According to r²SCAN, NaLi2As (sodium lithium arsenide) (#44) has a density of 2.77 g/cm³ and a cohesive energy of 2.45 eV/atom.
According to r²SCAN, ScVGe (scandium vanadium germanide) (#129) has a density of 5.48 g/cm³, a cohesive energy of 4.88 eV/atom and a states at Fermi level of 0.477 per eV per atom.
At the r²SCAN level, NbAu2 intermetallic (#191) shows a density of 15.66 g/cm³, a cohesive energy of 4.59 eV/atom and a states at Fermi level of 0.277 per eV per atom.
According to r2SCAN+rVV10, K2NaBa2Bi3 intermetallic (#121) has a density of 5.09 g/cm³, an energy above competing phases of 65 meV/atom and a cohesive energy of 2.65 eV/atom.